Calculated properties

According to r2SCAN, the neutral Ag vacancy (next to 4 Ag, 2 Mo and 6 W) in WMoIrAg in #25 (32 atoms per supercell, pure elements as reference) has an energy of formation of 1.54 eV.
At the PBEsol level, YCo2Si2 in #139 shows an electronic density of states near the Fermi level (within about 0.2 eV) of 0.560 states/eV per atom.